Calculated properties

## NiHf$_2$GeTe$_5$ [R$\bar{3}$m, No. 166], element: Ni
r2SCAN+rVV10 results
average binding energy per Ni atom in the voids: 0.21 eV
relative volume change on filling with nickel: 4.6 %
inserted Ni per f.u.: 1